compound & symmetry & theory & mean surface energy of the equilibrium shape [J/m²] & share of the equilibrium shape on its main form of face [%] & flatness of the equilibrium shape & elongation of the equilibrium shape & sphericity of the equilibrium shape & formation energy of a 5 nm particle [eV per atom] \\
\hline
Y7Ir6 & R-3m & r2SCAN & 1.31 & 38 & 1.36 & 1 & 0.90 & -0.640 \\